Calculated properties

1. Mg3HgS4 [P-43m]: r2SCAN+rVV10 volume 23.2 Å³/atom
2. MgMoN2 [P63/mmc]: DD-r2SCANH with spin-orbit coupling theoretical electronic band gap 1.23 eV
3. Al5Ba4 (0001) [P63/mmc]: r2SCAN meta-GGA r2SCAN E_ads(H2, molecular) -0.08 eV
4. Cu3Ir4O12 (310) [Im-3]: RPBE RPBE-calculated adsorption energy E_ads for OH 0.29 eV, RPBE-calculated adsorption energy E_ads for OOH 3.32 eV, difference in adsorption energies ΔΔE_ads(OH − OOH) at the RPBE level -3.034 eV